First-principles data

When NiAl (nickel monoaluminide) in R-3m, #166 (+1.6% biaxial strain in (0001), no Poisson relaxation) is calculated with PET-OMat-S (machine-learned potential), the lowest optical phonon at the zone centre (negative if imaginary) is 189.3 cm⁻¹.